At the r2SCAN+rVV10 level, a random alloy of (BixGa1−x)2Te3 (x = 0.9335) [R-3m] shows an energy of mixing of 5.0 meV/atom, an Ω (regular solution model) of 0.200 eV per shared site, a calculated density of 7.46 g/cm3 and an excess volume over the linear Vegard interpolation between end members of 1.2 %.